Computed values

With HSE06 (partly with r2SCAN force constants) + T-matrix and Boltzmann transport, we obtain for Sn(Ga) in ZnInGaO4 (indium gallium zinc oxide) in R3m (ordered structure, +1 charge state, defect concentration 1×10²⁰ cm⁻³, electron-phonon scattering neglected) (remark: the same calculation in r2SCAN missed its lab check on dopants that give free carriers; the defect's scattering is probably a little low; the real, disordered material conducts heat much less well) a mean inverse phonon lifetime at 0.5 THz from defect-induced force-constant changes alone of 0.0023 ns⁻¹, a mean inverse phonon lifetime at 1 THz from defect-induced force-constant changes alone of 0.037 ns⁻¹, a mean inverse phonon lifetime at 1.5 THz from defect-induced force-constant changes alone of 0.20 ns⁻¹, a mean inverse phonon lifetime at 2 THz from defect-induced force-constant changes alone of 0.69 ns⁻¹, a mean inverse phonon lifetime at 3 THz from defect-induced force-constant changes alone of 18 ns⁻¹ and a mean inverse phonon lifetime at 4 THz from defect-induced force-constant changes alone of 8.7 ns⁻¹.